RuSbAs in P21/c | LDA (remark: doubtful: it includes the strain energy of another functional's geometry) | formation energy: -0.22 eV/atom
MgCd3Se4 in P-43m | LDA | formation energy: -0.71 eV/atom
In2Ga3As4Sb in Cm | r2SCAN | formation energy: -0.37 eV/atom
AuNi2La3 in P4/mmm | PBEsol | formation energy: -0.36 eV/atom
Pd3Pt5 in R-3m | HSE06 (remark: doubtful: it includes the strain energy of another functional's geometry) | formation energy: -0.04 eV/atom
Cd4S3Te in Cm | LDA | formation energy: -0.56 eV/atom
Cd5In2S8 in I-4m2 | PBEsol | formation energy: -0.61 eV/atom
Al3In4Sb6As in R3m | PET-OMAD-S (machine-learned potential) | formation energy: -0.09 eV/atom
BeCdGe2As4 in I-4 | r2SCAN | formation energy: -0.16 eV/atom
Pt3Ni3Cr2 in Fmmm | r2SCAN | formation energy: -0.20 eV/atom
ZnMg3Si4O12 in C2 | r2SCAN+D3(BJ)-ATM (remark: doubtful: it includes the strain energy of another functional's geometry) | formation energy: -2.88 eV/atom
Ga4AgCuAs2Te4 in C222 | WC | formation energy: -0.19 eV/atom
NbVSi in P4/nmm | OFR2 | formation energy: -0.63 eV/atom
C15b Laves phase Cu4SnMg | PBEsol | formation energy: -0.15 eV/atom
LaPt2Ga in R-3m | PET-OMAD-S (machine-learned potential) | formation energy: -0.94 eV/atom
Mg2Zn2SeTe3 in R3m | MS1 | formation energy: -0.78 eV/atom